[r2SCAN] Ta diffusion along the coincidence interface of Ru(0001) with Ta-terminated WC-type TaN(0001), matched at 16:13 surface cells, rotated by 13.9°, TaN strained by 2.2% and 2.2% (remark: this method missed its lab check; an idealized interface; metastable, as the host can rebuild around the defect): relative stability of the Ta_Ru–V_Ru pair (energy above the most stable Ta state there) = 1.35 eV